Simulation summary

a-S-Se-As (37 at.% Se and 19 at.% As, balance S)
functional: r²SCAN
remark: a learned potential made the glass
static relative permittivity: 7.41

amorphous H50C30O10Si10 at 1.968 g/cm³
functional: r²SCAN
remark: a learned potential made the glass
static relative permittivity: 4.26

a-Si-B-O (cation ratio Si:B = 87:13)
functional: r²SCAN
remark: a learned potential made the glass
static relative permittivity: 3.68

a-Zn-W-Ge-O (cation ratio Zn:W:Ge = 67:20:13)
functional: r²SCAN
remark: a learned potential made the glass
static relative permittivity: 13.5

a-SiC0.255N0.564 (2.762 g/cm3)
functional: r²SCAN
remark: a learned potential made the glass
static relative permittivity: 12.3

a-SiC0.933N1.4 (3.227 g/cm3)
functional: r²SCAN
remark: a learned potential made the glass
static relative permittivity: 12.6

a-Te-Se-Si-Ge (35 at.% Se, 15 at.% Si and 5 at.% Ge, balance Te)
functional: r²SCAN
remark: a learned potential made the glass
static relative permittivity: 13.0

amorphous Si90Ca10 oxide
functional: r²SCAN
remark: a learned potential made the glass
static relative permittivity: 4.66